crystal & symmetry & case & theory & remark & result \\
\hline
Ga$_6$Mn$_2$Hf$_3$ & Pmmn, orthorhombic & (011) slab & r2SCAN & on the Mn side of (011), with the saddle 0.35 eV below the gas & barrier to splitting gaseous NH3 in r2SCAN 0.00 eV \\
Co$_{12}$Sc$_2$P$_7$ & P$\bar{6}$, hexagonal & (12$\bar{3}$1) slab & r2SCAN & on the CoP2 side of (12−31), with the saddle 0.47 eV below the gas & barrier to splitting gaseous NH3 in r2SCAN 0.00 eV \\
Ti$_2$Hf$_2$N$_3$ & C2/m, monoclinic & (31$\bar{1}$) slab & r2SCAN & on (31−1), with the saddle 0.16 eV below the gas & barrier to splitting gaseous NH3 in r2SCAN 0.00 eV \\
cubic antiperovskite AlLa$_3$N & - & (100) slab & r2SCAN & on the La2N side of (100), with the saddle 0.11 eV below the gas & barrier to splitting gaseous NH3 in r2SCAN 0.00 eV \\
ZrNbB2 & Amm2 & (001) surface & r2SCAN & on the Nb side of (001), with the saddle 0.59 eV below the gas & barrier to splitting gaseous NH3 in r2SCAN 0.00 eV \\
SnCoSc & Pnma, orthorhombic & (101) slab & r2SCAN & on (101), with the saddle 0.48 eV below the gas & barrier to splitting gaseous NH3 in r2SCAN 0.00 eV \\
Sc$_2$SbS & Pnma, orthorhombic & (013) slab & r2SCAN & on (013), with the saddle 0.24 eV below the gas & barrier to splitting gaseous NH3 in r2SCAN 0.00 eV \\
NiSi2P3 & Imm2 & (010) surface & r2SCAN & on (010), with the saddle 0.36 eV below the gas & barrier to splitting gaseous NH3 in r2SCAN 0.00 eV \\
Fe$_2$ZrP$_{12}$ & C2/c, monoclinic & (10$\bar{1}$) slab & r2SCAN & on (10−1), with the saddle 0.08 eV below the gas & barrier to splitting gaseous NH3 in r2SCAN 0.00 eV \\
MoTi$_7$N$_8$ & Fm$\bar{3}$m, cubic & (100) slab & r2SCAN & on the Ti3MoN4 side of (100), with the saddle 0.07 eV below the gas & barrier to splitting gaseous NH3 in r2SCAN 0.00 eV \\
Ni$_2$LaCaSi$_2$ & P$\bar{3}$m1, trigonal & (01$\bar{1}$2) slab & r2SCAN & on (01−12), with the saddle 0.02 eV below the gas & barrier to splitting gaseous NH3 in r2SCAN 0.00 eV \\
Sn$_2$Gd & Cmcm, orthorhombic & (010) slab & r2SCAN & on the Gd side of (010), N next to Gd, H to Gd and Sn & barrier to splitting gaseous NH3 in r2SCAN 0.34 eV; barrier to splitting adsorbed NH3 in r2SCAN 1.26 eV; transition-state energy for splitting NH3 in r2SCAN 0.343 eV \\
Ga$_2$CoFe$_4$ & R$\bar{3}$m, rhombohedral & (11$\bar{2}$0) slab & r2SCAN & on (11−20), nearest to Fe & barrier to splitting gaseous NH3 in r2SCAN 0.23 eV; barrier to splitting adsorbed NH3 in r2SCAN 1.00 eV; transition-state energy for splitting NH3 in r2SCAN 0.23 eV \\
In$_3$CdZr$_2$ & Cmmm, orthorhombic & (010) slab & r2SCAN & on the ZrIn side of (010), next to Zr & barrier to splitting gaseous NH3 in r2SCAN 0.12 eV; barrier to splitting adsorbed NH3 in r2SCAN 1.26 eV; transition-state energy for splitting NH3 in r2SCAN 0.116 eV; energy of NH3's fragments side by side in r2SCAN -1.10 eV \\
Gd3HgC & Pm-3m & (100) surface & r2SCAN & on the Gd2C side of (100), with the saddle 0.11 eV below the gas & barrier to splitting gaseous NH3 in r2SCAN 0.00 eV \\
Zr$_2$NiN$_2$ & I4/mmm, tetragonal & (001) slab & r2SCAN & on (001), N next to Zr, H to N and Zr & barrier to splitting gaseous NH3 in r2SCAN 0.24 eV; barrier to splitting adsorbed NH3 in r2SCAN 1.08 eV; transition-state energy for splitting NH3 in r2SCAN 0.239 eV \\
AlAg$_2$Sr$_2$ & Immm, orthorhombic & (110) slab & r2SCAN & on (110), N next to Sr, H to Ag and Sr & barrier to splitting gaseous NH3 in r2SCAN 0.09 eV; barrier to splitting adsorbed NH3 in r2SCAN 0.83 eV; transition-state energy for splitting NH3 in r2SCAN 0.091 eV \\
Ga$_6$Mn$_2$Zr$_3$ & Pmmn, orthorhombic & (011) slab & r2SCAN & on the Mn side of (011), with the saddle 0.27 eV below the gas & barrier to splitting gaseous NH3 in r2SCAN 0.00 eV \\
Ga$_3$Co$_2$Ho & Cmcm, orthorhombic & (100) slab & r2SCAN & on the HoGa side of (100), with the saddle 0.38 eV below the gas & barrier to splitting gaseous NH3 in r2SCAN 0.00 eV \\
CsCl-type LaZn & Pm-3m & (211) surface & r2SCAN & on (211), with the saddle 0.24 eV below the gas & barrier to splitting gaseous NH3 in r2SCAN 0.00 eV \\
CoCu3Ga6 & P3m1 & (10-12) surface & r2SCAN & on the first side of (10−12), N next to Ga, H to Co & barrier to splitting gaseous NH3 in r2SCAN 0.42 eV; barrier to splitting adsorbed NH3 in r2SCAN 1.31 eV; transition-state energy for splitting NH3 in r2SCAN 0.415 eV \\
In$_3$ZnBa & I4mm, tetragonal & (001) slab & r2SCAN & on the Ba side of (001), N next to Ba, H to Ba and In & barrier to splitting gaseous NH3 in r2SCAN 0.61 eV; barrier to splitting adsorbed NH3 in r2SCAN 1.11 eV; transition-state energy for splitting NH3 in r2SCAN 0.612 eV \\
CuDySi & P6$_3$/mmc, hexagonal & (10$\bar{1}$2) slab & r2SCAN & on (10−12), with the saddle 0.28 eV below the gas & barrier to splitting gaseous NH3 in r2SCAN 0.00 eV \\
Sc$_6$ZnS$_4$ & Cmcm, orthorhombic & (130) slab & r2SCAN & on (130), with the saddle 0.49 eV below the gas & barrier to splitting gaseous NH3 in r2SCAN 0.00 eV \\
Al$_{11}$Mg$_{17}$Si & Cm, monoclinic & (001) slab & r2SCAN & on the second side of (001), next to Mg & barrier to splitting gaseous NH3 in r2SCAN 0.39 eV; barrier to splitting adsorbed NH3 in r2SCAN 1.30 eV; transition-state energy for splitting NH3 in r2SCAN 0.388 eV; energy of NH3's fragments side by side in r2SCAN -1.38 eV \\
InSc$_3$S & Pnma, orthorhombic & (101) slab & r2SCAN & on (101), with the saddle 0.47 eV below the gas & barrier to splitting gaseous NH3 in r2SCAN 0.00 eV \\
ZnHfGe$_2$ & P4/nmm, tetragonal & (001) slab & r2SCAN & on the Ge side of (001), N next to Hf, H to Ge and Hf & barrier to splitting gaseous NH3 in r2SCAN 0.88 eV; barrier to splitting adsorbed NH3 in r2SCAN 1.57 eV; transition-state energy for splitting NH3 in r2SCAN 0.882 eV \\
LiLaCuGe2 & I-4m2 & (112) surface & r2SCAN & on (112), N next to La and Li, H to Ge and La & barrier to splitting gaseous NH3 in r2SCAN 0.09 eV; barrier to splitting adsorbed NH3 in r2SCAN 0.95 eV; transition-state energy for splitting NH3 in r2SCAN 0.088 eV \\